Computed values

## Sc₃GaO (Pm3̄m)
LDA+U+SOC results
density of states N(E) averaged over approximately EF ± 0.2 eV: 0.599 states/eV per atom

## Hf2Pd3Ag (P4mm), -0.5% uniaxial strain along [001]
MS2 results
density of states N(E) averaged over approximately EF ± 0.2 eV: 0.378 states/eV per atom

## NbNi2 (Fd-3m)
SCAN results
density of states N(E) averaged over approximately EF ± 0.2 eV: 1.637 states/eV per atom

## RhCu (P4/nmm)
optB86b-vdW results
density of states N(E) averaged over approximately EF ± 0.2 eV: 1.030 states/eV per atom
average vF: 2.855 10⁵ m/s

## ordered PtS₁.₅Te₀.₅ (P3m1), -1.5% biaxial strain in the (0001) plane
SCAN results
density of states N(E) averaged over approximately EF ± 0.2 eV: 0.109 states/eV per atom

## L12 Pt3Sn (Pm-3m)
HISS+SOC results
density of states N(E) averaged over approximately EF ± 0.2 eV: 0.260 states/eV per atom
average vF: 2.891 10⁵ m/s

## Sc₂PBi (P6₃/mmc), at 1.5 GPa
r2SCAN+SOC results
density of states N(E) averaged over approximately EF ± 0.2 eV: 0.471 states/eV per atom

## W₂RuPt (P4/mmm)
r²SCAN results
density of states N(E) averaged over approximately EF ± 0.2 eV: 0.477 states/eV per atom
average vF: 6.365 10⁵ m/s
modulus of rigidity (Hill average): 177.5 GPa
aggregate Young's modulus Y (VRH): 451.4 GPa
elastic constant C11: 467.5 GPa
elastic constant C12: 298.7 GPa

## CaRhNiGa₂ (I4̄m2)
r²SCAN results
density of states N(E) averaged over approximately EF ± 0.2 eV: 0.406 states/eV per atom
orientationally averaged unscreened plasma frequency: 4.604 eV
in-plane Drude plasma frequency: 4.192 eV
orientation-averaged ρλ product: 14.52 10⁻¹⁶ Ω m²
ρλ perpendicular to the c-axis: 16.51 10⁻¹⁶ Ω m²

## LaNiCuGa (R3m), -3% uniaxial strain along [1-100]
HSE03 results
density of states N(E) averaged over approximately EF ± 0.2 eV: 0.593 states/eV per atom
average vF: 4.486 10⁵ m/s
elastic strain energy: 5.007 meV per atom
axial stress under uniaxial loading (tensile positive): -3.154 GPa

## HfZr₂S₃Te₃ (Cm)
r2SCAN+D3(BJ) results
density of states N(E) averaged over approximately EF ± 0.2 eV: 0.154 states/eV per atom

## Ag2In (Fd-3m)
r2SCAN+rVV10 results
density of states N(E) averaged over approximately EF ± 0.2 eV: 0.319 states/eV per atom

## Pd₃S₂ (R32)
TM results
density of states N(E) averaged over approximately EF ± 0.2 eV: 0.362 states/eV per atom

## Ir₅Pt (Cmmm), -1% biaxial strain in the (001) plane
r²SCAN results
density of states N(E) averaged over approximately EF ± 0.2 eV: 0.952 states/eV per atom
elastic strain energy: 5.725 meV per atom
mean in-plane stress σ∥ (positive = tensile): -6.508 GPa

## AgCuSb (F4̄3m)
GGA-PBEsol results
density of states N(E) averaged over approximately EF ± 0.2 eV: 0.326 states/eV per atom
average vF: 10.23 10⁵ m/s
modulus of rigidity (Hill average): 25.26 GPa
aggregate Young's modulus Y (VRH): 69.40 GPa
elastic constant C11: 121.3 GPa
elastic constant C12: 76.61 GPa

## Cu₄Sn (I4/m), +1.6% biaxial strain in the (001) plane
mBEEF results
density of states N(E) averaged over approximately EF ± 0.2 eV: 0.249 states/eV per atom
mean in-plane stress σ∥ (positive = tensile): 1.480 GPa

## Zr₂Ti₂PbP (I4mm)
vdW-DF-C09 results
density of states N(E) averaged over approximately EF ± 0.2 eV: 0.865 states/eV per atom

## Nb₂MoRu₄Rh (P4/mmm)
GGA-PBEsol results
density of states N(E) averaged over approximately EF ± 0.2 eV: 1.059 states/eV per atom
modulus of rigidity (Hill average): 120.0 GPa
aggregate Young's modulus Y (VRH): 315.2 GPa
elastic constant C11: 384.6 GPa
elastic constant C12: 228.0 GPa
elastic constant C13: 229.0 GPa

## VAu (P4/nmm), on the lattice of TiAu
LDA results
density of states N(E) averaged over approximately EF ± 0.2 eV: 1.409 states/eV per atom
average vF: 2.072 10⁵ m/s
largest local magnetic moment (spin contribution): 0.000 μB

## PbGe3C2 (P3m1), at 5 GPa
SOGGA results
remark: doubtful
density of states N(E) averaged over approximately EF ± 0.2 eV: 0.199 states/eV per atom

## Ti2PtAuIn2 (P-6m2)
r²SCAN results
density of states N(E) averaged over approximately EF ± 0.2 eV: 0.748 states/eV per atom
orientationally averaged unscreened plasma frequency: 4.569 eV
in-plane Drude plasma frequency: 2.983 eV
intraband plasma frequency ωp (E ∥ c): 6.696 eV
orientation-averaged ρλ product: 10.71 10⁻¹⁶ Ω m²
ρλ perpendicular to the c-axis: 24.78 10⁻¹⁶ Ω m²

## TiRh5 (Cmmm), at 15 GPa
GGA-PBEsol results
density of states N(E) averaged over approximately EF ± 0.2 eV: 0.994 states/eV per atom

## 3R-NbSe₂, +1% biaxial strain in the (0001) plane, other dimensions held
BEEF-vdW results
density of states N(E) averaged over approximately EF ± 0.2 eV: 1.004 states/eV per atom
average vF: 2.061 10⁵ m/s
elastic strain energy: 2.302 meV per atom
mean in-plane stress σ∥ (positive = tensile): 1.631 GPa

## InAl₃AsBi₃ (R3m), on the lattice of InAl3AsSb3
GGA-PBEsol results
density of states N(E) averaged over approximately EF ± 0.2 eV: 0.087 states/eV per atom